orthorhombic silver potassium carbonate (KAgCO₃) (Ibca), S(O) center (4-fold site), 1 in 12 by hybrid DFT (HSE06) => ΔE_sub 2.13 eV
trigonal Ti₂Ge (P31m), Si(Ge) center (site 1 of 2), 1 in 9 by PET-OMat-S (machine-learned potential) => ΔE_sub -0.28 eV
D022 vanadium trialuminide, Si(V) center, 1 in 9 by PET-MAD-S 1.6 (machine-learned potential) => ΔE_sub 2.98 eV
SrSnO3 (R-3c), Si substituting for Sn, 1 in 8 by DFT (PBEsol) => ΔE_sub -2.43 eV
SrLa2Ag2Al7 (C2/m), In substituting for Ag, 1 in 6 by DFT (PBEsol) => ΔE_sub 0.33 eV
AlB2-type yttrium diboride, Al(B) center, 1 in 16 by DFT (PBEsol) => ΔE_sub 1.82 eV
HfPd9Zn2 (P4/mmm), In substituting for Zn, 1 in 4 by DFT-LDA (remark: doubtful: it includes the strain energy of another functional's geometry) => ΔE_sub -0.59 eV
trigonal Zr₃Cr₈Al (P3m1), Hf(Zr) center (next to 12 Cr and 4 Zr), 1 in 9 by r²SCAN-L => ΔE_sub -0.24 eV
Au3Cu (Pm-3m), Ge substituting for Au, 1 in 24 by DFT (r2SCAN) => ΔE_sub 0.63 eV
LuPt2Si2 (P4/nmm), Hf substituting for Lu, 1 in 8 by MACE-MPA-0 (machine-learned potential) => ΔE_sub 1.14 eV
eulytine (bismuth orthosilicate), Rh(Si) center, 1 in 6 by MACE-MPA-0 (machine-learned potential) (remark: doubtful) => ΔE_sub 8.53 eV
trigonal ordered W₀.₅Mo₀.₅SSe (P3m1), As(Se) center (next to 3 Mo), 1 in 8 by HSE06+D3(BJ) (remark: doubtful: it includes the strain energy of another functional's geometry) => ΔE_sub 1.68 eV